Simulation summary

With DFT (r2SCAN), we obtain for Ca2CuIn (space group Amm2) a formation energy per atom of -0.32 eV per atom.
Calculations on triclinic Rh(BF₄)F₂ (space group P-1) with DFT (r2SCAN) yield a calculated bandgap energy of 1.53 eV.
Calculations on rhombohedral Ag₂GaIO₆ (space group R3) with r2SCAN+rVV10 yield a net magnetic moment μ of 0.00 μB/atom.
With DFT (r2SCAN), we obtain for triclinic Au₇Sn₂C (space group P-1) a formation energy per atom of -0.02 eV per atom.
Calculations on the (10-10) surface of KTlBiF6 (space group P3) with DFT (r2SCAN) yield an E_surf of 0.33 J m⁻².
Calculations on the (11-20) surface of CuVO3 (space group R3c) with DFT (r2SCAN) yield a valence band maximum below the vacuum level of 6.14 eV.
With r2SCAN+rVV10, we obtain for B2TeS2 (space group P-1) a calculated smallest valence-to-conduction band separation at the same k-point of 0.86 eV.
With DFT (r2SCAN), we obtain for orthorhombic SiB₂O₅ (space group P2₁2₁2₁) a formation energy per atom of -2.64 eV per atom.
Calculations on monoclinic Ru₃As₂ (space group C2/m) with r2SCAN+rVV10 yield a formation energy per atom of -0.14 eV per atom.
Calculations on FeMoO4 (space group Cmmm) with r2SCAN+U yield a modulus of rigidity (G) of 106 GPa and an E of 274 GPa.
With hybrid DFT (HSE06), we obtain for monoclinic BeV₂O₆ (space group C2) a volume of 15.1 Å3/atom.
Calculations on Ta2VMnFe2Sb3 (space group P3m1) with DFT (r2SCAN) yield a volume of 17.5 Å3/atom.
With DFT (r2SCAN), we obtain for monoclinic Mn₄As₃ (space group C2/m) a modulus of rigidity (G) of 38 GPa and an E of 95 GPa.
With DFT (r2SCAN), we obtain for tetragonal ScO₂ (scandium dioxide) (space group P4₂/nmc) a formation energy per atom of -2.87 eV per atom.
With DFT (r2SCAN), we obtain for triclinic Ga₇Ge₂ (space group P-1) a net magnetic moment μ of 0.00 μB/atom.
Calculations on rhombohedral BaSrVWO₆ (space group R-3m) with hybrid DFT (HSE06) yield a volume of 12.8 Å3/atom.